LDA run on a 4-layer stack of WSe2 in AbA BaB AcA CaC stacking, sites lettered from the bottom, anions in capitals (remark: not checked against measurements) finished: valence band maximum relative to the vacuum above = -5.111 eV, conduction band minimum relative to the vacuum above = -4.123 eV
LDA run on 5-layer stack of BN in Ab Bc Cb Ba Ac stacking, anion positions in capital letters, lowest atomic plane first (remark: not checked against measurements) finished: valence band maximum relative to the vacuum above = -5.688 eV, conduction band minimum relative to the vacuum above = -1.807 eV
LDA run on vdW stack of 4 WS2 monolayers in AbA/BcB/AbA/BaB registry, anion positions in capital letters, lowest atomic plane first (remark: not checked against measurements) finished: valence band maximum relative to the vacuum above = -5.266 eV, conduction band minimum relative to the vacuum above = -4.279 eV
rev-vdW-DF2 run on bilayer van der Waals heterostructure of ZrSe2 on GaSe in the antiparallel AbbA CbA configuration, sites labeled bottom to top, uppercase for anions and lowercase for cations, strained to the same lattice parameter (remark: not checked against measurements) finished: valence band maximum relative to the vacuum above = -5.794 eV, conduction band minimum relative to the vacuum above = -5.366 eV
rev-vdW-DF2 with spin-orbit coupling run on WSe2-on-WSe2-on-MoSe2 trilayer whose bottom, middle and top layers occupy AbA, CaC and AcA sites, sites labeled bottom to top, uppercase for anions and lowercase for cations, strained to the same lattice parameter (remark: not checked against measurements) finished: valence band maximum relative to the vacuum above (at K) = -5.091 eV, share of the valence band maximum on layer 1 from the bottom = 0.00 %, share of the valence band maximum on layer 2 from the bottom = 2 %, share of the valence band maximum on layer 3 from the bottom = 98 %, conduction band minimum relative to the vacuum above (at 0.56 of the way from Γ to K) = -4.090 eV, share of the conduction band minimum on layer 1 from the bottom = 40 %
rev-vdW-DF2 run on a bilayer of α-In2Se3 (fourfold side down) on α-In2Se3 (fourfold side up) in AcBbA BcCaB stacking, at +4% biaxial strain, sites lettered from the bottom, anions in capitals (remark: not checked against measurements) finished: valence band maximum relative to the vacuum above = -6.626 eV, conduction band minimum relative to the vacuum above = -6.265 eV
HSE06 on r2SCAN+rVV10 geometries run on Ga2S3 (monolayer, structure type α-In2Se3), biaxial strain ε = -4%, relaxation started from a polar configuration, tetrahedrally coordinated metal below and octahedrally coordinated metal above (remark: not checked against measurements) finished: valence band maximum relative to the vacuum above (at 0.22 of the way from Γ to M) = -7.171 eV, conduction band minimum relative to the vacuum above (at M) = -4.639 eV
LDA run on a parallel bilayer of InSe in AbbA BccB stacking, at -2% biaxial strain, sites lettered from the bottom, anions in capitals (remark: not checked against measurements) finished: valence band maximum relative to the vacuum above = -5.907 eV, conduction band minimum relative to the vacuum above = -4.508 eV
r2SCAN+rVV10 run on R-type WS2/MoS2 heterobilayer (WS2 on top) with AbA CaC stacking, sites labeled bottom to top, uppercase for anions and lowercase for cations, strained to the same lattice parameter (remark: not checked against measurements) finished: valence band maximum relative to the vacuum above (at Γ) = -5.569 eV, share of the valence band maximum on layer 1 from the bottom = 43 %, share of the valence band maximum on layer 2 from the bottom = 57 %, conduction band minimum relative to the vacuum above (at K) = -4.307 eV, share of the conduction band minimum on layer 1 from the bottom = 100 %, share of the conduction band minimum on layer 2 from the bottom = 0.00 %
rev-vdW-DF2 run on a 5-layer stack of MoS2 in AbA CaC AbA BcB CbC stacking, sites lettered from the bottom, anions in capitals (remark: not checked against measurements) finished: valence band maximum relative to the vacuum above = -5.577 eV, conduction band minimum relative to the vacuum above = -4.647 eV
rev-vdW-DF2 run on a 3-layer stack of MoSe2 in AbA BaB AbA stacking, sites lettered from the bottom, anions in capitals (remark: not checked against measurements) finished: valence band maximum relative to the vacuum above = -5.282 eV, conduction band minimum relative to the vacuum above = -4.281 eV
optB86b-vdW run on stack of α-In2Se3-type In2S3 (fourfold side down), α-In2Se3-type In2S3 (fourfold side up) and α-In2Se3-type In2S3 (fourfold side down) (bottom to top) in AbBcA BaCcB CaAbC stacking, anion positions in capital letters, lowest atomic plane first (remark: not checked against measurements) finished: valence band maximum relative to the vacuum above = -7.041 eV, conduction band minimum relative to the vacuum above = -6.235 eV
rev-vdW-DF2 with spin-orbit coupling run on 4-layer stack of H-MoTe2 in AbA BaB AcA CaC stacking, anion positions in capital letters, lowest atomic plane first (remark: not checked against measurements) finished: valence band maximum relative to the vacuum above (at K) = -4.960 eV, share of the valence band maximum on layer 1 from the bottom = 0.00 %, share of the valence band maximum on layer 2 from the bottom = 0.00 %, share of the valence band maximum on layer 3 from the bottom = 8 %, share of the valence band maximum on layer 4 from the bottom = 92 %, conduction band minimum relative to the vacuum above (at 0.60 of the way from Γ to K) = -4.184 eV
PBEsol with spin-orbit coupling run on single layer of NbOI2-type NbOCl2, +1% equibiaxial strain, relaxation seeded with a polar structure (remark: not checked against measurements) finished: valence band maximum relative to the vacuum above (at 0.58 of the way from X to S) = -5.932 eV, conduction band minimum relative to the vacuum above (at Y) = -5.066 eV
optB86b-vdW run on an antiparallel bilayer of SnS2 on H-MoTe2 in AbA BaC stacking, sites lettered from the bottom, anions in capitals, strained to a common lattice (remark: not checked against measurements; rough, as the gap is nearly or fully closed) finished: valence band maximum relative to the vacuum above = -5.357 eV, conduction band minimum relative to the vacuum above = -5.277 eV
rev-vdW-DF2 with spin-orbit coupling run on 3-layer stack of MoSi2N4 in AbBcBbA CaAbAaC AcCbCcA stacking, anion positions in capital letters, lowest atomic plane first (remark: not checked against measurements) finished: valence band maximum relative to the vacuum above (at Γ) = -5.517 eV, share of the valence band maximum on layer 1 from the bottom = 3 %, share of the valence band maximum on layer 2 from the bottom = 59 %, share of the valence band maximum on layer 3 from the bottom = 38 %, conduction band minimum relative to the vacuum above (at K) = -3.972 eV, share of the conduction band minimum on layer 1 from the bottom = 100 %
r2SCAN+rVV10 run on a parallel bilayer of SnSe2 on GaSe in AbbA BcA stacking, sites lettered from the bottom, anions in capitals, strained to a common lattice (remark: not checked against measurements) finished: valence band maximum relative to the vacuum above (at 0.21 of the way from Γ to K) = -5.967 eV, share of the valence band maximum on layer 1 from the bottom = 86 %, share of the valence band maximum on layer 2 from the bottom = 14 %, conduction band minimum relative to the vacuum above (at M) = -5.184 eV, share of the conduction band minimum on layer 1 from the bottom = 3 %, share of the conduction band minimum on layer 2 from the bottom = 97 %
rev-vdW-DF2 with spin-orbit coupling run on an antiparallel bilayer of SnSe2 on ZrSe2 in AbC BaC stacking, sites lettered from the bottom, anions in capitals, strained to a common lattice (remark: not checked against measurements) finished: valence band maximum relative to the vacuum above (at Γ) = -5.729 eV, share of the valence band maximum on layer 1 from the bottom = 97 %, share of the valence band maximum on layer 2 from the bottom = 3 %, conduction band minimum relative to the vacuum above (at M) = -5.477 eV, share of the conduction band minimum on layer 1 from the bottom = 55 %, share of the conduction band minimum on layer 2 from the bottom = 45 %
LDA run on 1L HfS2 on 1L ZrS2 in parallel orientation with AbC BcA registry, sites labeled bottom to top, uppercase for anions and lowercase for cations, strained to the same lattice parameter (remark: not checked against measurements) finished: valence band maximum relative to the vacuum above = -6.402 eV, conduction band minimum relative to the vacuum above = -5.655 eV
r2SCAN run on single layer of SnS-type GeS, initialized with a polar distortion and relaxed (remark: not checked against measurements) finished: valence band maximum relative to the vacuum above = -5.357 eV, conduction band minimum relative to the vacuum above = -3.302 eV
PBEsol with spin-orbit coupling run on an SnS-type monolayer of SnSe, at -2% strain along the zigzag axis with the other axis held, relaxed from a polar start (remark: not checked against measurements; it has no polar well) finished: valence band maximum relative to the vacuum above (at 0.84 of the way from Γ to X) = -3.976 eV, conduction band minimum relative to the vacuum above (at 0.84 of the way from Γ to Y) = -3.578 eV
HSE06 on r2SCAN+rVV10 geometries run on monolayer SnS in the SnS-type structure, +4% equibiaxial strain, relaxation seeded with a polar structure (remark: not checked against measurements) finished: valence band maximum relative to the vacuum above (at Γ) = -5.342 eV, conduction band minimum relative to the vacuum above (at 0.78 of the way from Γ to X) = -2.938 eV
rev-vdW-DF2 run on bilayer SnSe2 (antiparallel, AbC AcB stacking), εxx = εyy = -2%, atomic planes listed from the bottom, A/B/C for anions and a/b/c for cations (remark: not checked against measurements) finished: valence band maximum relative to the vacuum above = -5.884 eV, conduction band minimum relative to the vacuum above = -5.450 eV
rev-vdW-DF2 run on bilayer van der Waals heterostructure of PtSe2 on HfS2 in the antiparallel AbC AcB configuration, sites labeled bottom to top, uppercase for anions and lowercase for cations, strained to the same lattice parameter (remark: not checked against measurements) finished: valence band maximum relative to the vacuum above = -5.754 eV, conduction band minimum relative to the vacuum above = -5.321 eV